Simulation summary

formula  case  method  remark  result
clean Mo(110)  reaction MoOF4 → MoF4* + O* at a full inhibitor layer of acetylacetone (enol) (bound by Hacac → C5H7O2* + ½ H2; 3.3 per nm²), 1.54 nm² cell  rev-vdW-DF2//r2SCAN+rVV10  not checked against measurements  energy of the adsorbed products relative to the separated reactants 0.37 eV
the reaction Zn(C2H5)F* → Zn(C2H5)* + F* on Ru(0001)  -  RPBE//rev-vdW-DF2  this method puts whole depositions too far uphill  reaction energy relative to isolated adsorbed species, without coadsorbate interactions -0.21 eV